First-principles data

Formula; Space group; System; Theory; Remark; Result
TiSi2; Fddd, #70; antisite disorder, degree of long-range order η = 0.51, 1 for perfect order, 0 for a random alloy, no lattice vibrations, isotropic average; r2SCAN + Kubo-Greenwood on PBEsol geometries; "not checked against measurements; the lattice partly rebuilt itself on relaxing; a cell changed shape, which a film might not allow; not fully relaxed"; electrical resistivity in the T → 0 limit 168 micro-ohm cm
CHCN adsorbed on Ni/Si-terminated NiSi(010) (axes b < a < c); -; -; r2SCAN+rVV10//rev-vdW-DF2; the same calculation in rev-vdW-DF2 missed its lab check; E_form (ref. CH4(g), NH3(g), H2(g)) 3.30 eV
neutral Na atom interacting with a neutral Ta atom in vacuum; -; most stable electronic state found, E = 0 for the dissociated atoms; scalar-relativistic LDA; not checked against measurements; "interaction energy at a separation of 0.6 Å 629.9 eV; interaction energy at a separation of 0.7 Å 358.1 eV; interaction energy at a separation of 0.8 Å 215.9 eV"
AlN(10-10) (clean surface); -; "C atom (bonded to 3 H and Si; one of 3 alike) of intact adsorbed SiMe3Cl, coverage = 1.08/nm2"; r2SCAN on r2SCAN+rVV10 geometries; at best metastable, as a reacted form is lower; "Bader effective charge of carbon in the ground state -0.81 e; Bader atomic charge q(C) in the core-hole final state, hole charge counted -1.46 e; extra electrons in the adsorbate's Bader volumes with the core hole relative to the ground state (overestimate of charge transfer) 0.10; initial-state C 1s CLS range over like atoms (max − min) 0.34 eV"
amorphous In-Ga oxide (In:Ga = 2:1); -; O atom (bonded to 2 In and 1 Ga at 1.84 to 2.15 Å), defect-free, quenched sample 1; r2SCAN meta-GGA; "such values missed their lab check; a learned potential made the glass"; "oxygen-17 quadrupolar coupling C_Q 3.49 MHz; EFG asymmetry parameter η 0.59"
wurtzite AlN with Ca on 8.33% of the cation sites and Ti on 8.33% of the cation sites; -; stress-free, one quasi-random Al40Ca4Ti4N48 cell, single domain; r2SCAN+rVV10; not checked against measurements; "elastic constant C11 338 GPa; elastic constant C12 141 GPa; elastic constant C13 118 GPa; elastic constant C33 298 GPa; elastic constant C44 103 GPa"
gas-phase ion-pair formation e⁻ + BMe2(NHMe) → BMe(NHMe)⁺ + CH3⁻ + e⁻; -; -; PBE0-D3(BJ)//ωB97X-D3(BJ); not checked against measurements; thermodynamic threshold energy at 0 K 10.29 eV
S guest atom in an interstitial hole of the asymmetric 70° (10 -6 -4 1)/(8 -6 -2 -9) grain boundary of A3 (hcp) Ru; -; MLFF-screened site, rank 1 out of 76 counting from the most stable, areal solute concentration 0.99 atoms/nm²; r2SCAN meta-GGA; not checked against measurements; solute segregation energy with respect to the most stable solute site in bulk Ru (negative for attraction) -3.05 eV
Ca and Zr co-doped wurtzite GaN (16.7% and 16.7% of cation sites, respectively); -; single-domain, fully relaxed Ga32Ca8Zr8N48 supercell, one special quasi-random structure; DFT-LDA; not checked against measurements; "e33 1.62 C/m²; e31 -0.64 C/m²; e15 -0.33 C/m²; e31,f piezoelectric coefficient of a substrate-clamped film -1.53 C/m²"
α-cristobalite SiO2(101) surface with 4.9 single silanol groups per nm²; -; "N atom (in C7H20HfN3; bonded to H, C and Hf; accepting an H bond from O) of the adsorbed product of the step O-Hf(NEtMe)3* + MeNH2 → O-Hf(NHMe)(NEtMe)2* + HNEtMe (earlier: Hf(NEtMe)4 binds at O-H and loses NEtMe as HNEtMe), coverage = 0.61/nm2"; r2SCAN ΔSCF on r2SCAN+rVV10 geometries; "not checked against measurements; the product may have lower forms"; "core-level N 1s binding-energy shift (relative to N bonded to 2 H and C in gaseous MeNH2) -1.79 eV; initial-state part of the N 1s shift (relative to N bonded to 2 H and C in gaseous MeNH2) 0.28 eV; final-state (screening) part of the N 1s shift (relative to N bonded to 2 H and C in gaseous MeNH2) -2.07 eV"
wurtzite Ga0.75Sc0.25N doped with 8.33% In on the cation sites; -; cell and ions relaxed to zero stress, single Ga32Sc12In4N48 SQS cell; DFT-LDA; not checked against measurements; squared thickness-mode coupling factor k_t² 7.7 %
amorphous indium gallium oxide with an atomic In:Ga ratio of 1:1; -; "O atom (bonded to 2 In and 1 Ga; 2.56 Å from the defect) at interstitial H (charge -1; as a hydroxyl; nearest metals Ga at 2.5 Å, In at 2.6 Å, In at 2.8 Å, In at 2.9 Å and In at 3.0 Å)"; r2SCAN meta-GGA; "such values missed their lab check; a learned potential made the glass; metals trap two of the electrons, and in HSE06 such forms are almost never as stable as charge +1; includes a lasting rearrangement of the glass"; "oxygen-17 quadrupolar coupling C_Q 6.05 MHz; EFG asymmetry parameter η 0.36"